SCAN+rVV10 gives InSiTe3 in P-31m a calculated largest E<sub>g</sub> near the Fermi energy of 0.579 eV and a calculated energy separation between the highest filled and lowest empty states of 0.579 eV.